## MgCuAs [P4/nmm], arsenic-site selenium (Se_As), 1 out of 8
PBE+D3(BJ) results
electronic density of states near the Fermi level (within about 0.4 eV): 0.122 states/eV per atom

## InScO3(100) slab [C2/m], d_slab = 11.5 Å
BLYP results
CBM depth below vacuum: 3.87 eV